Computed values

At the r2SCAN level, the Ge-Cd pair (GeGa–CdGa) in alpha-GaN (charge 0, atom: N with 1 Ge at 1.83 Å, 2 Ga at 1.93 to 1.94 Å and 1 Cd at 2.22 Å, 1.8 Å from the defect) shows a ground-state Bader charge of N of -1.59 e and a shift in the QTAIM atomic charge of N from its value in the defect-free crystal of 0.02 e.

According to r2SCAN, the Ga-B pair (GaAl–BAl) in wurtzite AlN in P63mc (charge 0, atom: N with 1 B at 1.67 Å, 2 Al at 1.93 Å and 1 Ga at 1.99 Å, 1.7 Å from the defect) has a ground-state Bader charge of N of -2.14 e and a shift in the QTAIM atomic charge of N from its value in the defect-free crystal of 0.27 e.

According to r2SCAN on r2SCAN+rVV10 geometries, an N atom (in C6H19AlN3; bonded to 2 C and Al; accepting an H bond from O) of reacted Al(NMe2)3 (turned into C6H19AlN3 (with H from the slab, on O)) on OH/H-terminated Si(100)-(2×1) (one of each per dimer, all OH on the same side of the dimer row) (coverage 0.85 per nm²) (remark: the surface is metastable, as it has a lower form; other products may be lower) has a Bader charge on N in the ground state of -1.48 e, a N Bader charge (core-hole state, incl. hole charge) of -1.30 e and a Bader electron gain ΔN of the adsorbate in response to core ionization (overestimates the transferred charge) of 0.13.

According to r2SCAN on r2SCAN+rVV10 geometries, an N atom (in C11H24HfN3; bonded to 2 C and Hf; N-C 1.45 Å, N-Hf 2.12 Å) of reacted HfCp(NMe2)3 (turned into C11H24HfN3 (with H from the slab, on O)) on OH/NH-terminated β-Si3N4(0001) with 6.0 OH nm⁻² and 6.0 NH nm⁻² (coverage 0.67 per nm²) (remark: the surface is metastable, as it has a lower form; other products may be lower) has a Bader charge on N in the ground state of -1.27 e, a N Bader charge (core-hole state, incl. hole charge) of -1.20 e and a Bader electron gain ΔN of the adsorbate in response to core ionization (overestimates the transferred charge) of 0.10.

According to r2SCAN on r2SCAN+rVV10 geometries, an N atom (bonded to N, and to Hf of the surface) of intact adsorbed N2 on HfO2(001) (monoclinic, fluorinated, bridging F: 7.6 nm⁻²) (coverage 0.95 per nm²) (remark: one of several forms of this termination; the surface is metastable, as it has a lower form; less sure, as electrons probably drifted into a level that the hole pulls down) has a N Bader charge (core-hole state, incl. hole charge) of -0.64 e and a Bader electron gain ΔN of the adsorbate in response to core ionization (overestimates the transferred charge) of 0.45.

According to r2SCAN on r2SCAN+rVV10 geometries, a surface N atom (bonded to 5 Ti, and to Al of the adsorbate; level with the adsorbate-free surface's top heavy atom) beside the adsorbed product of the step AlMe3 → AlMe2* + Me* on bare TiN(100) (coverage 0.86 per nm²) (remark: the program warned about the relaxation's electronic state; the product may have lower forms) has a Bader charge on N in the ground state of -2.02 e and a N Bader charge (core-hole state, incl. hole charge) of -1.63 e.

At the r2SCAN level, the B-B pair (BN–BN) in h-BN in P63/mmc (at the measured lattice, charge 0, atom: N with 3 B at 1.39 to 1.42 Å, 2.5 Å from the defect) shows a ground-state Bader charge of N of -2.23 e and a shift in the QTAIM atomic charge of N from its value in the defect-free crystal of -0.01 e.